Relaxed structures from a DFT study of a free-standing 0.78 nm diameter [001] nanowire of TiSi2 (Cmcm); 12 atoms per repeat

They can include metastable forms, forms that only their symmetry keeps from distorting, and reference structures, such as a clean host or a free molecule. Many lattices were held, and may come from another functional.

A wire (8 Si and 4 Ti atoms), relaxed in PBEsol:
12
Lattice="3.5661 0 0 0 18.6 0 0 -9.3 16.1081" pbc="T F F"
Ti 0.892 4.986 5.649
Si 2.675 3.095 5.824
Si 2.675 6.827 6.004
Si 0.892 3.049 7.373
Si 0.892 6.695 7.724
Ti 2.675 4.835 7.983
Ti 2.675 8.367 8.005
Ti 2.675 1.552 8.193
Si 2.675 6.718 9.824
Si 0.892 1.504 9.975
Si 0.892 5.004 10.019
Si 2.675 3.17 10.075

A wire (8 Si and 4 Ti atoms), relaxed in r2SCAN:
12
Lattice="3.5661 0 0 0 18.6 0 0 -9.3 16.1081" pbc="T F F"
Ti 0.892 4.994 5.634
Si 2.675 3.093 5.778
Si 2.675 6.846 6
Si 0.892 3.018 7.309
Si 0.892 6.701 7.723
Ti 2.675 4.82 7.976
Ti 2.675 8.384 8.01
Ti 2.675 1.556 8.212
Si 2.675 6.71 9.831
Si 0.892 1.507 10.027
Si 0.892 5.015 10.029
Si 2.675 3.156 10.12

A wire (8 Si and 4 Ti atoms, net moment 1.8 μB), relaxed in r2SCAN:
12
Lattice="3.5661 0 0 0 18.6 0 0 -9.3 16.1081" pbc="T F F"
Ti 0.892 4.993 5.618
Si 2.675 3.044 5.772
Si 2.675 6.838 6.013
Si 0.892 3.027 7.3
Si 0.892 6.694 7.715
Ti 2.675 4.812 7.964
Ti 2.675 8.401 8.042
Ti 2.675 1.566 8.21
Si 2.675 6.699 9.854
Si 0.892 1.521 10.006
Si 0.892 5.038 10.026
Si 2.675 3.168 10.128
